Computed values

DFT-HSE06 gives perovskite KCuF3 in I4/mcm (remark: the highest polar mode's) an ω_TO(Γ) of 488 cm⁻¹.
DFT (LDA) predicts that K2SO4 in Pnma has a compression modulus of 42 GPa.